First-principles data

r2SCAN+U run on BiCrBO5 (C2/c, monoclinic) finished: plasma frequency = 1.53 eV, rms Fermi velocity = 2.34 ×10⁵ m/s, resistivity times mean free path = 53.5 ×10⁻¹⁶ Ω m², lowest plasma frequency = 0.54 eV, highest plasma frequency = 2.26 eV, resistivity times mean free path along best axis = 27.3 ×10⁻¹⁶ Ω m²
r2SCAN+rVV10 run on Ce2NiBi4 (P-4m2, tetragonal) finished: nearest neighbours (Ni–Bi) = 2.60 Å, nearest neighbours (Ce–Ni) = 3.13 Å, nearest neighbours (Bi–Bi) = 3.19 Å